## BaLa2O4 [Cmcm]
r2SCAN results
ρ_calc: 6.18 g cm⁻³
formation energy with respect to competing phases: 39 meV per atom
atomisation energy per atom: 6.43 eV per atom

## Cs3Cr2I3Br6 [R3m]
PBE results
ρ_calc: 4.11 g cm⁻³
atomisation energy per atom: 2.78 eV per atom

## CuMnF4 [Pc]
r2SCAN+U results
ρ_calc: 4.42 g cm⁻³
formation energy with respect to competing phases: 13 meV per atom

## HfMoTe2S2 [P3m1]
r2SCAN results
ρ_calc: 6.36 g cm⁻³
atomisation energy per atom: 4.79 eV per atom
DOS at EF: 0.094 per eV per atom

## Na2CdSe2 [Ibam]
r2SCAN+rVV10 results
ρ_calc: 4.10 g cm⁻³
formation energy with respect to competing phases: 38 meV per atom
atomisation energy per atom: 2.83 eV per atom

## Cr2VWO8 [Imm2]
r2SCAN+U results
ρ_calc: 6.27 g cm⁻³

## La3Cr2Ta2O12 [P1]
PBE results
ρ_calc: 7.27 g cm⁻³
formation energy with respect to competing phases: 88 meV per atom
atomisation energy per atom: 6.79 eV per atom
DOS at EF: 0.17 per eV per atom

## vanadium tetrafluoride [I4_1md]
r2SCAN+U results
ρ_calc: 3.40 g cm⁻³
formation energy with respect to competing phases: 17 meV per atom
expt.: VF4 (hexagonal): density = 3150 kg/m³, or 3.15 g/cm³

## Pd2Cu3Zn2 [R-3m]
r2SCAN results
ρ_calc: 9.74 g cm⁻³
formation energy with respect to competing phases: 87 meV per atom
atomisation energy per atom: 3.51 eV per atom
DOS at EF: 0.25 per eV per atom

## FeAlBO4 [Pnma]
r2SCAN+U results
ρ_calc: 4.15 g cm⁻³
formation energy with respect to competing phases: -10 meV per atom

## Sr2SiO4 [Fddd], no spin
r2SCAN results
ρ_calc: 4.20 g cm⁻³
atomisation energy per atom: 6.05 eV per atom
expt.: Sr2SiO4 (orthorhombic, Pnma): density = 4.5 g/cm³ (298 K)

## KH4F5 [I4_1/a]
PBE results
ρ_calc: 1.67 g cm⁻³
formation energy with respect to competing phases: -27 meV per atom
atomisation energy per atom: 3.49 eV per atom
expt.: density = 1.7 g/cm³ (scheelite type, single crystal, X-ray density, single-crystal X-ray diffraction)

## CsHg4As3 [P4/mmm]
r2SCAN results
ρ_calc: 8.48 g cm⁻³
formation energy with respect to competing phases: 186 meV per atom
atomisation energy per atom: 1.43 eV per atom
DOS at EF: 0.27 per eV per atom

## LiVF3 [I4_122]
r2SCAN results
ρ_calc: 2.32 g cm⁻³
formation energy with respect to competing phases: 197 meV per atom
atomisation energy per atom: 4.67 eV per atom

## La4LuS4Cl [I4/m]
r2SCAN results
ρ_calc: 6.12 g cm⁻³
formation energy with respect to competing phases: 104 meV per atom
atomisation energy per atom: 5.51 eV per atom
DOS at EF: 0.57 per eV per atom

## BaLaDyMgS5 [Cmc21]
PBE results
ρ_calc: 4.68 g cm⁻³
formation energy with respect to competing phases: 27 meV per atom

## lithium orthotantalate [Pmn2_1]
r2SCAN results
ρ_calc: 4.91 g cm⁻³
formation energy with respect to competing phases: 47 meV per atom
atomisation energy per atom: 5.65 eV per atom

## KBaBi4 [F-43m]
r2SCAN results
ρ_calc: 7.72 g cm⁻³
formation energy with respect to competing phases: 40 meV per atom
atomisation energy per atom: 2.54 eV per atom
DOS at EF: 0.39 per eV per atom

## Mg2FeH6 [Fm-3m]
PBE results
ρ_calc: 2.80 g cm⁻³
formation energy with respect to competing phases: -118 meV per atom
atomisation energy per atom: 2.69 eV per atom
expt.: density = 2.76 g/cm³

## CoIBr [Cc]
r2SCAN results
ρ_calc: 4.29 g cm⁻³
atomisation energy per atom: 2.90 eV per atom

## BaGd2Th2O8 [R-3m]
r2SCAN results
ρ_calc: 8.60 g cm⁻³
formation energy with respect to competing phases: 55 meV per atom
atomisation energy per atom: 7.19 eV per atom

## silver perrhenate [Imma], spin-unpolarized
r2SCAN results
ρ_calc: 6.42 g cm⁻³
atomisation energy per atom: 5.00 eV per atom
expt.: AgReO4 (I41/a): density = 6.933 g/cm³

## CaPtAu2Si [P4/nmm]
r2SCAN results
ρ_calc: 10.94 g cm⁻³
atomisation energy per atom: 4.53 eV per atom
DOS at EF: 0.19 per eV per atom

## aluminum fluoride [P4_2/mnm]
r2SCAN results
ρ_calc: 3.38 g cm⁻³
formation energy with respect to competing phases: 54 meV per atom
atomisation energy per atom: 5.37 eV per atom
expt.: AlF3 (R-3c): cohesive energy = 2067.5 kJ/mol, or 5.3571 eV per atom (298 K, enthalpy of atomisation at 298.15 K); AlF3 (trigonal, R-3c): density = 3.1 g/cm³